{"compound": "IrCuAl2", "space_group": "No. 67", "system": "Cd_{Al} defect (12-fold site), 1 in every 24 substituted", "method": "r2SCAN", "density of states N(E) averaged over approximately E_F ± 0.4 eV [states/eV per atom]": 0.057}